DFT results

PdH [Fm-3m] by revPBE+D3 -> C33 246 GPa, C44 73.0 GPa, C66 73.0 GPa
Be2SiO4 [R-3, rhombohedral] by revPBE -> C33 356 GPa, C44 84.2 GPa, C66 88.1 GPa [expt.: C33 = 391 GPa (phenacite, single crystal, 298 K), C44 = 91.4 GPa (phenacite, single crystal, 298 K)]
Ti2GeC MAX phase by optB88-vdW -> C33 291 GPa, C44 115 GPa, C66 102 GPa
chalcopyrite CdSiP2 by r²SCAN+D3 -> C33 112 GPa, C44 58.3 GPa, C66 54.8 GPa